Relaxed structures from a DFT study of Co on Zr's site in HfZrO4 (P-1)

They can include metastable forms and reference structures, such as a clean host or a free molecule. Learned potentials proposed many of the starting structures, and made any amorphous part.

A periodic cell (CoHf12O48Zr11, charge +1, net moment 4 μB), relaxed in DD-RSH-CAM with forces of up to 0.20 eV/Å left:
72
Lattice="-6.0065 5.1987 -5.2178 -6.0416 -5.2094 -5.2139 -3.3502 0.0228 10.493" pbc="T T T"
O -8.621 -0.869 -7.082
Co -10.292 -0.062 -6.942
Hf -7.408 -2.393 -6.296
O -9.135 1.574 -6.123
O -10.942 -1.197 -5.381
O -6.292 -3.903 -5.058
O -6.257 1.281 -5.099
O -11.455 1.425 -4.899
O -8.129 3.472 -4.494
O -8.13 -1.697 -4.444
Hf -9.843 -2.783 -4.114
Hf -4.78 -2.736 -4.125
Hf -9.875 2.413 -4.031
Zr -12.033 -0.176 -3.692
Zr -6.955 -0.205 -3.67
O -8.636 0.914 -3.404
O -5.352 3.833 -2.756
O -10.495 -1.321 -2.718
O -5.383 -1.344 -2.705
O -5.792 1.338 -2.473
O -5.648 -3.932 -2.411
O -10.901 1.36 -2.38
O -7.684 4.281 -1.861
O -2.57 -0.969 -1.838
O -12.814 -0.906 -1.806
O -7.675 -0.915 -1.822
Zr -14.477 0.239 -1.453
Zr -9.332 0.223 -1.477
Zr -4.244 0.225 -1.499
Hf -6.45 2.847 -1.071
Hf -6.433 -2.433 -1.035
O -3.045 1.711 -0.775
O -8.149 -3.532 -0.725
O -8.149 1.712 -0.741
O -10.028 -1.279 -0.087
O -4.89 -1.258 -0.099
O -5.353 1.295 0.15
O -10.441 1.266 0.197
O -12.362 -1.651 0.825
O -7.26 -1.647 0.785
O -7.209 3.55 0.782
Hf -8.909 -2.831 1.126
Hf -8.889 2.412 1.121
Zr -11.04 -0.258 1.541
Zr -6.049 -0.202 1.548
Zr -0.942 -0.232 1.518
O -12.809 0.923 1.783
O -7.722 -4.251 1.934
O -7.718 0.931 1.898
O -2.591 0.936 1.855
O -4.487 -1.322 2.53
O -9.576 3.876 2.543
O -9.603 -1.348 2.55
O -10.06 -3.858 2.811
O -10.039 1.345 2.793
O -4.904 1.363 2.773
O -6.805 -0.927 3.431
Zr -3.346 0.242 3.731
Zr -8.455 0.245 3.767
Hf -5.589 -2.376 4.214
Hf -5.572 2.846 4.156
Hf -10.628 2.869 4.163
O -7.262 1.715 4.508
O -7.249 -3.564 4.625
O -4.039 -1.263 5.144
O -9.141 3.964 5.14
O -9.161 -1.251 5.164
O -4.445 1.286 5.391
O -6.372 -1.671 6.059
Hf -8.013 2.393 6.368
Zr -5.142 -0.199 6.792
O -6.821 0.926 7.121

A periodic cell (CoHf12O48Zr11, charge +1, net moment 6 μB), relaxed in DD-RSH-CAM with forces of up to 0.23 eV/Å left:
72
Lattice="-6.0065 5.1987 -5.2178 -6.0416 -5.2094 -5.2139 -3.3502 0.0228 10.493" pbc="T T T"
O -8.61 -0.886 -7.071
Co -10.272 -0.057 -6.945
Hf -7.407 -2.399 -6.296
O -9.128 1.589 -6.101
O -10.943 -1.195 -5.382
O -6.291 -3.911 -5.06
O -6.256 1.283 -5.096
O -11.452 1.423 -4.903
O -8.13 3.478 -4.49
O -8.128 -1.702 -4.444
Hf -9.841 -2.789 -4.112
Hf -4.787 -2.741 -4.135
Hf -9.874 2.41 -4.03
Zr -12.029 -0.181 -3.699
Zr -6.955 -0.212 -3.669
O -8.629 0.916 -3.398
O -5.346 3.839 -2.755
O -10.493 -1.325 -2.718
O -5.384 -1.35 -2.709
O -5.792 1.337 -2.473
O -5.663 -3.943 -2.422
O -10.901 1.355 -2.38
O -7.688 4.281 -1.857
O -2.574 -0.97 -1.841
O -12.811 -0.905 -1.813
O -7.674 -0.918 -1.821
Zr -14.475 0.24 -1.464
Zr -9.328 0.223 -1.477
Zr -4.246 0.223 -1.5
Hf -6.447 2.851 -1.07
Hf -6.43 -2.44 -1.039
O -3.044 1.702 -0.772
O -8.151 -3.534 -0.726
O -8.142 1.711 -0.741
O -10.03 -1.281 -0.088
O -4.892 -1.258 -0.101
O -10.442 1.259 0.196
O -5.355 1.297 0.151
O -12.383 -1.616 0.825
O -7.262 -1.647 0.782
O -7.215 3.549 0.779
Hf -8.907 -2.837 1.121
Hf -8.892 2.414 1.117
Zr -11.024 -0.265 1.544
Zr -6.051 -0.203 1.545
Zr -0.943 -0.232 1.524
O -7.725 -4.261 1.917
O -7.722 0.932 1.899
O -2.594 0.933 1.858
O -12.754 0.962 1.861
O -4.492 -1.324 2.527
O -9.58 3.875 2.54
O -9.594 -1.353 2.551
O -10.063 -3.86 2.805
O -10.044 1.346 2.792
O -4.908 1.363 2.773
O -6.803 -0.918 3.431
Zr -3.352 0.241 3.732
Zr -8.454 0.248 3.768
Hf -5.597 -2.381 4.211
Hf -10.628 2.877 4.167
Hf -5.577 2.85 4.151
O -7.264 1.72 4.509
O -7.277 -3.537 4.583
O -4.044 -1.263 5.144
O -9.139 3.967 5.142
O -9.16 -1.251 5.163
O -4.452 1.288 5.391
O -6.374 -1.691 6.071
Hf -8.019 2.391 6.368
Zr -5.145 -0.203 6.79
O -6.82 0.932 7.119

A periodic cell (CoHf12O48Zr11, net moment 3 μB), relaxed in DD-RSH-CAM with forces of up to 0.22 eV/Å left:
72
Lattice="-6.0065 5.1987 -5.2178 -6.0416 -5.2094 -5.2139 -3.3502 0.0228 10.493" pbc="T T T"
O -8.611 -0.918 -7.08
Co -10.174 0.119 -6.807
Hf -7.41 -2.395 -6.303
Hf -7.419 2.778 -6.309
O -9.136 1.65 -6.05
O -10.914 -1.196 -5.343
O -6.285 -3.921 -5.066
O -6.24 1.269 -5.086
O -11.48 1.377 -4.946
O -8.128 3.481 -4.458
O -8.118 -1.705 -4.436
Hf -9.838 -2.788 -4.11
Hf -9.845 2.363 -4.132
Zr -12.032 -0.187 -3.684
Zr -6.951 -0.207 -3.675
O -8.622 0.909 -3.363
O -10.491 -1.336 -2.698
O -5.379 -1.332 -2.726
O -5.338 3.857 -2.745
O -5.795 1.352 -2.468
O -5.673 -3.916 -2.441
O -10.911 1.336 -2.4
O -12.825 -0.921 -1.815
O -7.668 -0.919 -1.814
O -2.559 -0.902 -1.837
O -7.678 4.292 -1.844
Zr -14.506 0.205 -1.458
Zr -9.323 0.236 -1.472
Zr -4.246 0.235 -1.504
Hf -6.43 -2.438 -1.054
Hf -6.42 2.877 -1.075
O -3.047 1.712 -0.767
O -8.165 -3.524 -0.739
O -8.129 1.719 -0.741
O -10.03 -1.281 -0.082
O -4.92 -1.242 -0.117
O -10.442 1.26 0.189
O -5.352 1.304 0.155
O -7.257 -1.666 0.792
O -12.39 -1.607 0.808
O -7.213 3.548 0.78
Hf -8.906 -2.842 1.121
Hf -8.893 2.413 1.118
Zr -6.037 -0.216 1.537
Zr -0.905 -0.235 1.53
Zr -11.032 -0.273 1.555
O -7.742 -4.281 1.914
O -7.723 0.928 1.896
O -2.587 0.927 1.853
O -12.741 0.982 1.9
O -9.589 -1.362 2.545
O -4.489 -1.342 2.494
O -9.607 3.851 2.523
O -10.066 -3.866 2.803
O -10.054 1.318 2.795
O -4.91 1.357 2.768
O -6.795 -0.919 3.431
Zr -3.35 0.231 3.714
Zr -8.45 0.255 3.769
Hf -5.593 -2.393 4.185
Hf -5.572 2.848 4.156
O -7.256 1.717 4.504
O -7.28 -3.55 4.575
O -4.046 -1.27 5.121
O -9.163 3.947 5.141
O -9.153 -1.261 5.156
O -4.455 1.285 5.387
O -6.366 -1.699 6.064
Hf -8.127 -2.723 6.357
Hf -8.039 2.421 6.366
Zr -5.152 -0.203 6.79
O -6.831 0.945 7.107

A periodic cell (CoHf12O48Zr11, net moment 5 μB), relaxed in DD-RSH-CAM with forces of up to 0.18 eV/Å left:
72
Lattice="-6.0065 5.1987 -5.2178 -6.0416 -5.2094 -5.2139 -3.3502 0.0228 10.493" pbc="T T T"
O -8.701 -0.886 -6.974
Co -10.285 0.302 -6.804
Hf -7.393 2.777 -6.301
Hf -7.289 -2.482 -6.249
O -9.116 1.616 -6.003
O -10.934 -1.204 -5.336
O -6.258 -3.93 -5.078
O -6.243 1.26 -5.091
O -11.45 1.351 -4.998
O -8.121 3.475 -4.453
O -8.091 -1.713 -4.44
Hf -9.826 -2.771 -4.123
Hf -9.828 2.357 -4.121
Zr -12.027 -0.195 -3.7
Zr -6.913 -0.226 -3.677
O -8.602 0.898 -3.364
O -5.347 -1.353 -2.719
O -10.478 -1.335 -2.711
O -5.347 3.842 -2.736
O -5.783 1.339 -2.466
O -5.777 -3.888 -2.445
O -10.903 1.344 -2.434
O -12.787 -0.902 -1.784
O -7.657 -0.91 -1.815
O -2.546 -0.917 -1.828
O -7.671 4.298 -1.835
Zr -14.466 0.198 -1.471
Zr -9.323 0.231 -1.489
Zr -4.233 0.22 -1.508
Hf -6.451 -2.415 -1.051
Hf -6.416 2.87 -1.071
O -3.029 1.758 -0.818
O -8.195 -3.49 -0.741
O -8.139 1.717 -0.743
O -10.051 -1.251 -0.086
O -4.923 -1.245 -0.106
O -5.328 1.303 0.146
O -10.471 1.291 0.165
O -7.264 -1.665 0.809
O -7.209 3.53 0.796
O -12.348 -1.701 0.887
Hf -8.936 -2.812 1.134
Hf -8.894 2.411 1.111
Zr -11.16 -0.158 1.513
Zr -6.035 -0.206 1.538
Zr -0.897 -0.239 1.542
O -2.593 0.918 1.828
O -7.748 -4.296 1.876
O -12.861 0.89 1.894
O -7.733 0.924 1.885
O -4.489 -1.335 2.499
O -9.589 3.844 2.531
O -9.706 -1.346 2.568
O -10.041 -3.882 2.804
O -10.067 1.316 2.796
O -4.906 1.363 2.771
O -6.796 -0.895 3.422
Zr -3.34 0.241 3.713
Zr -8.467 0.245 3.762
Hf -5.587 -2.37 4.159
Hf -5.556 2.827 4.17
O -7.286 -3.497 4.501
O -7.27 1.729 4.496
O -4.024 -1.25 5.115
O -9.153 3.94 5.143
O -9.13 -1.257 5.155
O -4.46 1.292 5.396
O -6.324 -1.706 6.049
Hf -8.019 -2.814 6.398
Hf -8.034 2.404 6.373
Zr -5.139 -0.216 6.784
O -6.836 0.901 7.098

A periodic cell (CoHf12O48Zr11, charge +1, net moment 6 μB), relaxed in HSE06 with forces of up to 0.26 eV/Å left:
72
Lattice="-6.0065 5.1987 -5.2178 -6.0416 -5.2094 -5.2139 -3.3502 0.0228 10.493" pbc="T T T"
O -8.601 -0.861 -7.04
Co -10.268 -0.04 -6.95
Hf -7.391 -2.406 -6.29
O -9.126 1.604 -6.102
O -10.928 -1.192 -5.37
O -6.296 -3.918 -5.074
O -6.264 1.274 -5.106
O -11.464 1.419 -4.92
O -8.119 3.462 -4.468
O -8.114 -1.724 -4.426
Hf -9.848 -2.787 -4.119
Hf -4.777 -2.757 -4.125
Hf -9.873 2.405 -4.045
Zr -12.022 -0.175 -3.697
Zr -6.947 -0.214 -3.672
O -8.642 0.895 -3.419
O -5.364 -1.353 -2.701
O -10.478 -1.327 -2.711
O -5.338 3.833 -2.74
O -5.808 1.341 -2.483
O -5.703 -3.935 -2.443
O -10.913 1.354 -2.393
O -2.565 -0.953 -1.82
O -12.796 -0.886 -1.788
O -7.658 -0.898 -1.803
O -7.676 4.302 -1.835
Zr -14.484 0.231 -1.463
Zr -9.332 0.222 -1.478
Zr -4.254 0.225 -1.501
Hf -6.441 2.855 -1.069
Hf -6.432 -2.438 -1.042
O -8.157 1.731 -0.761
O -3.055 1.726 -0.802
O -8.17 -3.509 -0.748
O -10.023 -1.275 -0.081
O -4.881 -1.257 -0.097
O -5.367 1.294 0.14
O -10.454 1.267 0.185
O -7.253 -1.662 0.805
O -7.195 3.531 0.804
O -12.374 -1.631 0.854
Hf -8.917 -2.828 1.122
Hf -8.89 2.414 1.117
Zr -11.031 -0.243 1.546
Zr -6.043 -0.204 1.545
Zr -0.935 -0.226 1.527
O -12.8 0.915 1.846
O -2.612 0.917 1.831
O -7.743 -4.28 1.898
O -7.734 0.913 1.88
O -4.476 -1.326 2.532
O -9.568 3.869 2.547
O -9.591 -1.348 2.562
O -10.076 -3.861 2.797
O -10.055 1.35 2.786
O -4.925 1.369 2.763
O -6.783 -0.9 3.458
Zr -3.356 0.244 3.726
Zr -8.458 0.243 3.766
Hf -5.582 -2.381 4.206
Hf -10.636 2.867 4.173
Hf -5.568 2.852 4.155
O -7.274 1.74 4.491
O -7.276 -3.524 4.566
O -9.142 -1.254 5.172
O -4.029 -1.257 5.151
O -9.13 3.961 5.152
O -4.467 1.288 5.382
O -6.349 -1.723 6.097
Hf -8.029 2.394 6.366
Zr -5.138 -0.201 6.792
O -6.836 0.911 7.093

A periodic cell (CoHf12O48Zr11, net moment 5 μB), relaxed in HSE06 with forces of up to 0.12 eV/Å left:
72
Lattice="-6.0065 5.1987 -5.2178 -6.0416 -5.2094 -5.2139 -3.3502 0.0228 10.493" pbc="T T T"
O -8.68 -0.872 -6.966
Co -10.281 0.294 -6.793
Hf -7.295 -2.466 -6.257
Hf -7.377 2.785 -6.3
O -9.121 1.644 -6.021
O -10.922 -1.209 -5.323
O -6.273 -3.931 -5.09
O -6.256 1.261 -5.097
O -11.451 1.341 -5.015
O -8.08 -1.733 -4.418
O -8.107 3.455 -4.43
Hf -9.832 -2.771 -4.127
Hf -9.834 2.361 -4.113
Zr -12.022 -0.198 -3.697
Zr -6.908 -0.225 -3.675
O -8.62 0.878 -3.387
O -5.331 -1.357 -2.709
O -10.463 -1.339 -2.7
O -5.341 3.838 -2.729
O -5.792 -3.886 -2.461
O -5.801 1.341 -2.474
O -10.923 1.345 -2.441
O -12.771 -0.879 -1.759
O -7.641 -0.888 -1.79
O -2.531 -0.894 -1.8
O -7.661 4.32 -1.812
Zr -14.474 0.2 -1.472
Zr -9.33 0.231 -1.487
Zr -4.239 0.222 -1.51
Hf -6.448 -2.417 -1.053
Hf -6.411 2.873 -1.071
O -3.046 1.79 -0.85
O -8.206 -3.469 -0.765
O -8.152 1.739 -0.767
O -10.038 -1.251 -0.076
O -4.908 -1.249 -0.098
O -5.34 1.298 0.135
O -10.483 1.287 0.159
O -7.247 -1.691 0.833
O -7.195 3.506 0.82
O -12.336 -1.724 0.904
Hf -8.939 -2.812 1.131
Hf -8.898 2.409 1.109
Zr -11.159 -0.168 1.524
Zr -6.029 -0.206 1.538
Zr -0.89 -0.237 1.543
O -2.612 0.898 1.8
O -7.762 -4.317 1.852
O -12.882 0.869 1.874
O -7.751 0.899 1.861
O -4.474 -1.337 2.51
O -9.573 3.842 2.539
O -9.677 -1.344 2.574
O -10.058 -3.876 2.793
O -10.085 1.318 2.792
O -4.923 1.365 2.759
O -6.776 -0.872 3.447
Zr -3.345 0.24 3.71
Zr -8.47 0.245 3.761
Hf -5.583 -2.371 4.165
Hf -5.553 2.826 4.171
O -7.302 -3.475 4.48
O -7.284 1.752 4.473
O -4.012 -1.248 5.126
O -9.12 -1.252 5.165
O -9.137 3.944 5.153
O -4.472 1.289 5.384
O -6.309 -1.731 6.077
Hf -8.028 -2.813 6.393
Hf -8.037 2.407 6.375
Zr -5.135 -0.212 6.785
O -6.855 0.877 7.073

A periodic cell (CoHf12O48Zr11, charge -1, net moment 4 μB), relaxed in HSE06:
72
Lattice="-6.0065 5.1987 -5.2178 -6.0416 -5.2094 -5.2139 -3.3502 0.0228 10.493" pbc="T T T"
O -8.605 -0.896 -7.041
Co -10.132 0.193 -6.875
Hf -7.381 -2.383 -6.296
Hf -7.412 2.779 -6.301
O -9.146 1.694 -6.015
O -10.92 -1.218 -5.31
O -6.27 -3.934 -5.072
O -6.259 1.262 -5.09
O -11.5 1.389 -4.927
O -8.106 -1.728 -4.412
O -8.107 3.471 -4.423
Hf -9.845 -2.784 -4.116
Hf -9.829 2.348 -4.116
Zr -12.028 -0.191 -3.686
Zr -6.916 -0.234 -3.674
O -8.618 0.874 -3.375
O -5.343 -1.376 -2.718
O -10.474 -1.34 -2.687
O -5.341 3.823 -2.744
O -5.804 1.33 -2.468
O -5.736 -3.929 -2.428
O -10.91 1.333 -2.407
O -12.798 -0.878 -1.773
O -7.638 -0.902 -1.787
O -2.537 -0.887 -1.817
O -7.659 4.316 -1.805
Zr -14.508 0.22 -1.465
Zr -9.321 0.229 -1.467
Zr -4.242 0.227 -1.504
Hf -6.424 -2.443 -1.051
Hf -6.406 2.877 -1.066
O -8.194 -3.48 -0.765
O -8.146 1.737 -0.759
O -3.05 1.727 -0.792
O -10.04 -1.259 -0.078
O -4.909 -1.239 -0.102
O -5.36 1.297 0.145
O -10.47 1.285 0.178
O -12.355 -1.713 0.84
O -7.257 -1.677 0.819
O -7.202 3.517 0.818
Hf -8.937 -2.809 1.127
Hf -8.904 2.407 1.122
Zr -6.035 -0.214 1.539
Zr -0.879 -0.23 1.542
Zr -11.158 -0.206 1.563
O -12.82 0.916 1.839
O -2.6 0.904 1.828
O -7.783 -4.316 1.86
O -7.739 0.905 1.86
O -4.473 -1.344 2.507
O -9.586 3.867 2.527
O -9.61 -1.337 2.55
O -10.084 -3.847 2.798
O -10.052 1.346 2.795
O -4.923 1.359 2.757
O -6.774 -0.879 3.442
Zr -3.345 0.238 3.712
Zr -8.478 0.238 3.758
Hf -5.581 -2.377 4.172
Hf -5.568 2.842 4.163
O -7.304 -3.474 4.473
O -7.286 1.734 4.463
O -4.014 -1.252 5.126
O -9.146 3.943 5.141
O -9.148 -1.251 5.159
O -4.469 1.287 5.377
O -6.329 -1.702 6.059
Hf -8.039 -2.823 6.388
Hf -8.041 2.406 6.361
Zr -5.141 -0.203 6.781
O -6.853 0.898 7.08

A periodic cell (CoHf12O48Zr11, charge -3, net moment 2 μB), relaxed in HSE06 with forces of up to 0.12 eV/Å left:
72
Lattice="-6.0065 5.1987 -5.2178 -6.0416 -5.2094 -5.2139 -3.3502 0.0228 10.493" pbc="T T T"
O -8.454 -0.888 -6.989
Co -10.214 0.166 -6.827
Hf -7.349 -2.374 -6.306
Hf -7.403 2.789 -6.287
O -9.091 1.762 -5.998
O -10.94 -1.278 -5.276
O -6.258 -3.96 -5.11
O -6.269 1.257 -5.085
O -11.477 1.344 -4.993
O -8.091 -1.762 -4.37
O -8.089 3.476 -4.382
Hf -9.803 2.344 -4.152
Hf -9.851 -2.783 -4.121
Zr -12.037 -0.197 -3.701
Zr -6.903 -0.245 -3.669
O -8.623 0.856 -3.377
O -5.311 -1.363 -2.691
O -10.472 -1.329 -2.684
O -5.374 3.797 -2.74
O -5.921 -3.849 -2.515
O -5.814 1.317 -2.456
O -10.933 1.329 -2.44
O -12.793 -0.854 -1.782
O -7.634 -0.887 -1.769
O -2.513 -0.849 -1.801
O -7.652 4.343 -1.769
Zr -14.514 0.233 -1.478
Zr -9.348 0.228 -1.461
Zr -4.243 0.225 -1.497
Hf -6.436 -2.445 -1.062
Hf -6.421 2.865 -1.067
O -8.222 -3.459 -0.782
O -8.149 1.742 -0.772
O -3.056 1.743 -0.799
O -10.028 -1.262 -0.083
O -4.899 -1.25 -0.093
O -10.473 1.301 0.142
O -5.366 1.272 0.141
O -12.401 -1.727 0.807
O -7.236 -1.701 0.834
O -7.217 3.501 0.83
Hf -8.972 -2.786 1.131
Hf -8.926 2.398 1.123
Zr -6.032 -0.228 1.551
Zr -0.862 -0.205 1.552
Zr -11.142 -0.248 1.651
O -7.79 -4.321 1.833
O -12.888 0.883 1.806
O -7.745 0.886 1.831
O -2.639 0.863 1.805
O -4.452 -1.358 2.51
O -9.577 3.891 2.512
O -9.398 -1.359 2.619
O -4.93 1.375 2.748
O -10.094 -3.854 2.776
O -10.038 1.403 2.783
O -6.716 -0.827 3.477
Zr -8.505 0.225 3.747
Zr -3.355 0.244 3.711
Hf -5.57 -2.383 4.173
Hf -5.59 2.846 4.173
O -7.316 -3.436 4.437
O -7.297 1.75 4.437
O -4.008 -1.24 5.127
O -9.139 3.949 5.135
O -9.144 -1.242 5.203
O -4.498 1.289 5.365
O -6.307 -1.723 6.08
Hf -8.044 2.414 6.342
Hf -8.03 -2.858 6.402
Zr -5.144 -0.197 6.774
O -6.87 0.887 7.071

A periodic cell (CoHf12O48Zr11, charge +1, net moment 4 μB), relaxed in DD-RSH-CAM with forces of up to 0.20 eV/Å left:
72
Lattice="-6.0065 5.1987 -5.2178 -6.0416 -5.2094 -5.2139 -3.3502 0.0228 10.493" pbc="T T T"
O -8.634 -0.856 -7.09
Co -10.3 -0.061 -6.927
Hf -7.408 -2.39 -6.299
O -9.133 1.579 -6.097
O -10.948 -1.185 -5.382
O -6.289 -3.901 -5.057
O -6.258 1.28 -5.097
O -11.459 1.429 -4.892
O -8.136 -1.689 -4.455
O -8.128 3.48 -4.489
Hf -9.837 -2.79 -4.111
Hf -4.776 -2.74 -4.118
Hf -9.874 2.411 -4.03
Zr -12.034 -0.175 -3.69
Zr -6.955 -0.209 -3.671
O -8.63 0.919 -3.401
O -5.346 3.833 -2.753
O -10.497 -1.325 -2.722
O -5.388 -1.346 -2.702
O -5.793 1.334 -2.471
O -5.626 -3.938 -2.399
O -10.899 1.358 -2.377
O -7.68 4.282 -1.859
O -2.576 -0.975 -1.842
O -12.814 -0.908 -1.805
O -7.678 -0.919 -1.825
Zr -14.478 0.235 -1.452
Zr -9.331 0.222 -1.477
Zr -4.243 0.226 -1.496
Hf -6.448 2.847 -1.069
Hf -6.432 -2.431 -1.028
O -3.043 1.712 -0.774
O -8.145 -3.532 -0.719
O -8.145 1.71 -0.739
O -10.033 -1.275 -0.094
O -4.892 -1.253 -0.097
O -10.442 1.268 0.197
O -5.352 1.302 0.154
O -12.354 -1.679 0.822
O -7.266 -1.641 0.782
O -7.212 3.552 0.783
Hf -8.914 -2.826 1.129
Hf -8.889 2.412 1.123
Zr -11.056 -0.256 1.533
Zr -6.048 -0.203 1.547
Zr -0.934 -0.236 1.519
O -12.822 0.917 1.718
O -7.723 -4.245 1.94
O -7.715 0.933 1.9
O -2.579 0.943 1.86
O -9.615 -1.346 2.549
O -4.484 -1.32 2.532
O -9.578 3.877 2.544
O -10.06 -3.858 2.815
O -10.038 1.351 2.793
O -4.898 1.357 2.774
O -6.81 -0.934 3.42
Zr -3.34 0.243 3.734
Zr -8.461 0.241 3.762
Hf -5.584 -2.371 4.213
Hf -5.575 2.841 4.153
Hf -10.631 2.87 4.166
O -7.264 1.706 4.504
O -7.24 -3.568 4.628
O -4.034 -1.263 5.145
O -9.139 3.963 5.142
O -9.161 -1.255 5.16
O -4.441 1.282 5.392
O -6.376 -1.66 6.05
Hf -8.012 2.388 6.366
Zr -5.144 -0.201 6.792
O -6.822 0.926 7.126

A periodic cell (CoHf12O48Zr11, net moment 1 μB), relaxed in DD-RSH-CAM with forces of up to 0.15 eV/Å left:
72
Lattice="-6.0065 5.1987 -5.2178 -6.0416 -5.2094 -5.2139 -3.3502 0.0228 10.493" pbc="T T T"
O -8.549 -0.9 -7.111
Co -10.322 0.049 -6.766
Hf -7.42 -2.377 -6.323
O -9.059 1.634 -6.045
O -10.966 -1.308 -5.289
O -6.282 -3.927 -5.109
O -6.255 1.287 -5.086
O -11.411 1.347 -4.982
O -8.11 3.488 -4.471
O -8.127 -1.711 -4.442
Hf -9.846 -2.796 -4.119
Hf -4.804 -2.76 -4.144
Hf -9.859 2.408 -4.053
Zr -12.031 -0.211 -3.697
Zr -6.951 -0.212 -3.677
O -8.634 0.905 -3.412
O -5.391 3.806 -2.751
O -10.482 -1.324 -2.696
O -5.373 -1.332 -2.718
O -5.744 -3.872 -2.522
O -5.797 1.315 -2.464
O -10.904 1.358 -2.406
O -2.566 -0.98 -1.843
O -12.809 -0.905 -1.809
O -7.675 -0.915 -1.82
O -7.681 4.293 -1.831
Zr -9.35 0.212 -1.475
Zr -4.241 0.213 -1.499
Zr -14.477 0.256 -1.472
Hf -6.434 -2.439 -1.069
Hf -6.448 2.846 -1.075
O -3.044 1.694 -0.771
O -8.154 -3.522 -0.741
O -8.161 1.703 -0.748
O -10.032 -1.283 -0.084
O -4.877 -1.297 -0.116
O -5.354 1.249 0.142
O -10.48 1.262 0.201
O -12.36 -1.685 0.818
O -7.235 -1.673 0.776
O -7.249 3.545 0.786
Hf -8.911 -2.828 1.116
Hf -8.908 2.397 1.117
Zr -6.047 -0.215 1.536
Zr -0.901 -0.218 1.54
Zr -11.089 -0.282 1.587
O -12.777 1.019 1.782
O -7.716 -4.26 1.904
O -7.71 0.925 1.88
O -2.592 0.914 1.855
O -9.551 -1.342 2.525
O -4.481 -1.323 2.519
O -9.578 3.888 2.531
O -10.059 -3.847 2.78
O -10.004 1.364 2.802
O -4.909 1.365 2.761
O -6.792 -0.916 3.415
Zr -3.34 0.24 3.718
Zr -8.453 0.242 3.758
Hf -5.591 -2.374 4.202
Hf -5.575 2.838 4.159
Hf -10.604 2.884 4.176
O -7.265 1.708 4.503
O -7.266 -3.519 4.562
O -4.039 -1.267 5.137
O -9.111 3.968 5.137
O -9.176 -1.24 5.151
O -4.446 1.276 5.377
O -6.383 -1.656 6.036
Hf -8.021 2.403 6.387
Zr -5.153 -0.209 6.78
O -6.821 0.929 7.129

A periodic cell (CoHf12O48Zr11, charge -1, net moment 4 μB), relaxed in DD-RSH-CAM with forces of up to 0.19 eV/Å left:
72
Lattice="-6.0065 5.1987 -5.2178 -6.0416 -5.2094 -5.2139 -3.3502 0.0228 10.493" pbc="T T T"
O -8.617 -0.906 -7.055
Co -10.12 0.189 -6.889
Hf -7.387 -2.376 -6.299
Hf -7.421 2.774 -6.304
O -9.144 1.678 -6.003
O -10.925 -1.203 -5.329
O -6.253 -3.937 -5.052
O -6.249 1.259 -5.082
O -11.507 1.403 -4.905
O -8.116 -1.714 -4.426
O -8.121 3.482 -4.44
Hf -9.84 -2.782 -4.115
Hf -9.829 2.345 -4.117
Zr -12.037 -0.185 -3.692
Zr -6.919 -0.24 -3.676
O -8.608 0.886 -3.357
O -5.364 3.812 -2.762
O -5.356 -1.379 -2.727
O -10.491 -1.336 -2.703
O -5.792 1.321 -2.458
O -5.697 -3.942 -2.398
O -10.897 1.333 -2.397
O -12.814 -0.896 -1.794
O -7.652 -0.92 -1.807
O -2.55 -0.901 -1.837
O -7.666 4.305 -1.825
Zr -14.506 0.219 -1.461
Zr -9.32 0.228 -1.468
Zr -4.239 0.229 -1.499
Hf -6.41 2.876 -1.069
Hf -6.427 -2.446 -1.042
O -3.036 1.71 -0.771
O -8.184 -3.497 -0.746
O -8.135 1.72 -0.743
O -10.049 -1.261 -0.09
O -4.923 -1.234 -0.109
O -10.455 1.286 0.186
O -5.348 1.305 0.154
O -12.37 -1.693 0.82
O -7.268 -1.661 0.804
O -7.209 3.536 0.795
Hf -8.935 -2.812 1.127
Hf -8.901 2.414 1.122
Zr -6.038 -0.215 1.535
Zr -0.885 -0.236 1.535
Zr -11.164 -0.205 1.554
O -7.771 -4.294 1.886
O -12.793 0.938 1.871
O -7.725 0.924 1.878
O -2.584 0.922 1.85
O -9.628 -1.333 2.536
O -4.485 -1.336 2.5
O -9.599 3.871 2.514
O -10.072 -3.845 2.812
O -10.036 1.343 2.801
O -4.908 1.357 2.767
O -6.79 -0.897 3.42
Zr -3.341 0.24 3.719
Zr -8.476 0.239 3.762
Hf -5.584 -2.378 4.168
Hf -5.573 2.845 4.159
O -7.287 -3.497 4.497
O -7.272 1.714 4.482
O -9.161 -1.252 5.146
O -4.027 -1.254 5.114
O -9.162 3.938 5.128
O -4.46 1.288 5.388
O -6.34 -1.685 6.041
Hf -8.028 -2.829 6.393
Hf -8.042 2.404 6.359
Zr -5.141 -0.204 6.778
O -6.839 0.916 7.102
